First-principles data

Within r2SCAN, CuPt-ordered In2PAs (R3m) is found to have a lattice constant a of 4.244 Å and a lattice constant c of 20.81 Å.
monoclinic PZT 60/40 (Cm, No. 8) was studied in PBEsol, where its lattice constant a equals 17.23 Å, its lattice constant b equals 5.741 Å, its lattice constant c equals 7.148 Å and its β of the conventional cell equals 105.8 °.
monoclinic yttrium scandium nitride (YScN2) (C2/m, No. 12) was studied in PBEsol, where its lattice constant a equals 10.94 Å, its lattice constant b equals 3.303 Å, its lattice constant c equals 5.738 Å, its density equals 5.266 g/cm³, its mean distance to the nearest neighbour equals 2.283 Å and its β of the conventional cell equals 100.1 °.
trigonal cadmium zinc oxide (CdZn5O6) (P3m1, No. 156) was studied in PBE, where its lattice constant a equals 3.331 Å and its lattice constant c equals 16.36 Å.
monoclinic W3MoS4Se4 (Pm, No. 6) was studied in r²SCAN+D3(BJ), where its lattice constant a equals 5.599 Å, its lattice constant b equals 3.232 Å, its lattice constant c equals 12.75 Å, its density equals 7.857 g/cm³, its mean distance to the nearest neighbour equals 2.446 Å and its β of the conventional cell equals 90.00 °.
Within PBEsol, trigonal indium aluminum nitride (InAl3N4) (P3m1, No. 156) is found to have a lattice constant a of 3.207 Å and a lattice constant c of 10.46 Å.
Zn-site In in B3 zinc monoxide (1-in-16 replacement) was studied in PBEsol, where its lattice constant a equals 4.597 Å, its mean distance from the doped site to its 4 nearest neighbours equals 2.090 Å and its change in volume per atom equals 2.572 %.
monoclinic W3MoS5Se3 (Cm, No. 8) was studied in PBE+D3(BJ), where its lattice constant a equals 25.43 Å, its lattice constant b equals 3.198 Å, its lattice constant c equals 5.531 Å and its β of the conventional cell equals 102.0 °.